SnSiO4 (P2), nitrogen dopant on an oxygen site (site 2 of 6), 8.33% N doping by PBE0@PBE => calculated electronic gap between occupied and empty levels 2.767 eV, total magnetic moment per cell 1 μB, maximum atom-resolved spin moment 0.277 μB